Calculated properties

Si(OEt)4 adsorbed on Si(100)-(2×1), with one NH2 and one H on each dimer, and every NH2 on the same side of the row, 0.85 intact molecules per nm²
functional: ωB97M-V//r2SCAN+rVV10
remark: not checked against measurements
Ead (negative values indicate attraction to the surface): -0.83 eV

tBuOH adsorbed on TiN(111), with a full layer of NH in the places of the next N, 1.08 intact molecules per nm²
functional: r2SCAN+rVV10
remark: not checked against measurements; an idealized termination
Ead (negative values indicate attraction to the surface): -0.57 eV

OH adsorbed on amorphous Al2O3 with 7.2 OH per nm², 0.90 intact molecules per nm²
functional: RPBE-D3//r2SCAN+rVV10
remark: not checked against measurements; one small patch, and a learned potential made the glass; the surface is metastable, as it has a lower form; at best metastable, as a reacted form is lower in r2SCAN+rVV10
Ead (negative values indicate attraction to the surface): -1.09 eV

BH2N(CH3)2 adsorbed on Mo(111)
functional: r2SCAN+rVV10//rev-vdW-DF2
remark: the same calculation in rev-vdW-DF2 missed its lab check
adsorption energy, with more negative values meaning stronger binding: -2.22 eV
formation energy with BH₃(g), NH₃(g), CH₄(g) and H₂(g) as reference species: -1.73 eV

SO₂ adsorbed on the amorphous SiO₂ surface carrying 4.1 OH per square nanometre, 0.69 intact molecules per nm²
functional: ωB97M-V//r2SCAN+rVV10
remark: the same calculation in r2SCAN+rVV10 missed its lab check; one small patch, and a learned potential made the glass; the surface is metastable, as it has a lower form; at best metastable, as a reacted form is lower in r2SCAN+rVV10
Ead (negative values indicate attraction to the surface): -0.62 eV

GaMe3 adsorbed on bare monoclinic HfO2(001), 0.95 intact molecules per nm²
functional: HSE06-D3//r2SCAN+rVV10
remark: not checked against measurements; the surface is metastable, as it has a lower form
Ead (negative values indicate attraction to the surface): -1.72 eV

SiMe2(NMe2)2 adsorbed on Ru(0001), with a quarter layer of O in hcp hollows (2×2), 0.99 intact molecules per nm²
functional: rev-vdW-DF2
remark: not checked against measurements
Ead (negative values indicate attraction to the surface): -1.30 eV

Al(C₂H₅)₃ on the Al/Ni-terminated (110) surface of NiAl at an initial C₂H₅ coverage of 3.2 nm⁻², lateral cell area: 0.94 nm²
functional: r2SCAN+rVV10//rev-vdW-DF2
remark: the same calculation in rev-vdW-DF2 missed its lab check on clean surfaces
adsorption energy, with more negative values meaning stronger binding: -1.37 eV
shift in adsorption energy vs. the clean surface (positive if weaker): 0.00 eV

β-phase Si₃N₄(0001) with 6.0 NH₂ and 6.0 NH per square nanometre and COS adsorbed on it, 0.67 intact molecules per nm²
functional: r2SCAN+rVV10
remark: not checked against measurements
Ead (negative values indicate attraction to the surface): -0.27 eV